cyclo[CCCCHCH(O)CH](ads) + O(ads) → cyclo[CCCCCH(O)CH](ads) + OH(ads) on Mo(110) by harmonic transition-state theory on optB88-vdW//rev-vdW-DF2 (remark: the same calculation in rev-vdW-DF2 missed its lab check on barriers) -> log10 of the forward rate constant in s⁻¹ (200 °C, per site at unit coverages) -4.7, log10 of the forward rate constant in s⁻¹ (300 °C, per site at unit coverages) -1.6, log10 of the forward rate constant in s⁻¹ (400 °C, per site at unit coverages) 0.6, log10 of the backward rate constant in s⁻¹ (300 °C, per site at unit coverages) 6.9
missing oxygen atom in amorphous In-Ga oxide with an In-to-Ga atomic ratio of 2:1 by DD-PBE0 (remark: a learned potential made the glass; not checked against measurements) -> standard deviation over samples of the long-range migration barrier from the deepest site (charge +2) 0.19 eV
the gas-phase dissociation Zn(CF3)⁻ → Zn + CF3⁻ by ωB97M-V//ωB97X-D3(BJ) (remark: not checked against measurements) -> dissociation energy at 0 K 0.69 eV
elementary step CCCHCHCHCC* + * → CCCHCCHCC* + H* on Ru(10-15) by optB88-vdW//rev-vdW-DF2 (remark: the same calculation in rev-vdW-DF2 missed its lab check) -> activation barrier from the adsorbed reactant 1.45 eV
the Σ85 (13 1 0)[001] symmetric tilt grain boundary in bcc W by GGA-PBEsol (remark: the same calculation in r2SCAN missed its lab check) -> grain boundary energy 1.602 J/m²
V4P3 in Cmcm by r2SCAN+rVV10//rev-vdW-DF2 (remark: not checked against measurements) -> harmonic free energy of formation at 200 °C (from solid V and black phosphorus) -0.914 eV/atom, harmonic free energy of formation at 300 °C (from solid V and black phosphorus) -0.906 eV/atom, harmonic free energy of formation at 400 °C (from solid V and black phosphorus) -0.898 eV/atom
α-quartz silicon(IV) oxide in P3221, point defect F_O, total magnetic moment 0 μB for q = +1 and 1 μB for q = 0 by DD-r2SCAN (remark: one charge is never the lowest (negative U)) -> transition level above valence band (+1/0) 7.18 eV, transition level below conduction band (+1/0) 3.40 eV
cobalt disilicide in Fm-3m, freestanding [110]-oriented nanowire, 1.32 nm in diameter,, modeled as a periodic Co14Si27 cell of 41 atoms by RPBE on rescaled r2SCAN geometries (remark: functionals differ widely on its moments; its moments gain little, and may vanish with more k-points) -> largest atomic magnetic moment 0.05 μB, lowest atomic magnetic moment (negative if opposed to the largest) 0.00 μB, net sum of the atomic magnetic moments (per 41-atom cell) 0.15 μB